{"compound": "aqueous [Ga(CH4N2O)(H2O)5]³⁺", "system": "octahedral, singlet, ligand bound by 1 carbonyl O; ligand, in any protonation state: urea", "method": "B3LYP-D4/C-PCM with no outer waters", "bond length from Ga to the ligand's carbonyl O [Å]": 1.920, "min. Ga–water bond length [Å]": 2.000, "length of the longest gallium–water bond [Å]": 2.024}